First-principles data

Compound & Case & Method & Remark & Electron affinity [eV] \\
\hline
BiSbTe3 & sheet, -0.75% uniaxial strain in its plane, at right angles to a shortest lattice vector & PBE+D4 & - & 4.21 \\
Sc$_{2}$Ge$_{2}$Se$_{5}$ & free-standing 2D crystal, -1% biaxial strain in its plane & HSE06 & - & 4.42 \\
W$_{2}$MoS$_{3}$Se$_{3}$ & free-standing 2D crystal, +2.4% uniaxial strain in its plane, at right angles to a shortest lattice vector & PBE & doubtful & 3.71 \\
ordered Sn$_{0.5}$Ge$_{0.5}$Se & free-standing 2D crystal, +3.2% uniaxial strain in its plane, at right angles to a shortest lattice vector, other dimensions held & PBEsol & doubtful & 3.45 \\